TiHF3 adsorbed on Al-terminated Al3Ti(110) by rev-vdW-DF2 -> shortest Ti_ads–Ti_surf distance 2.63 Å, shortest adsorbate-to-substrate Ti–Al bond distance 2.81 Å, shortest adsorbate-to-substrate F–Al bond distance 1.85 Å, shortest adsorbate-to-substrate H–Al bond distance 1.75 Å, max. Ti-F bond length (adsorbate) 2.03 Å, Ti–H bond length in the adsorbate 1.88 Å
Ti(N(CH3)2)2Cp adsorbed on Si-terminated C54-TiSi2(111) by rev-vdW-DF2 -> shortest Ti_ads–Ti_surf distance 2.78 Å, shortest adsorbate-to-substrate Ti–Si bond distance 2.87 Å, shortest adsorbate-to-substrate N–Si bond distance 1.88 Å, max. Ti-N bond length (adsorbate) 2.30 Å, max. C-N bond length (adsorbate) 1.48 Å, max. Ti-C bond length (adsorbate) 2.42 Å
Ti(C2H5)CpCl2 adsorbed on Al-terminated γ-TiAl(110) by rev-vdW-DF2 -> shortest Ti_ads–Ti_surf distance 2.68 Å, shortest adsorbate-to-substrate Ti–Al bond distance 2.74 Å, shortest adsorbate-to-substrate C–Al bond distance 2.17 Å, shortest adsorbate-to-substrate Cl–Al bond distance 2.39 Å, max. Ti-C bond length (adsorbate) 2.66 Å, Ti–H bond length in the adsorbate 2.10 Å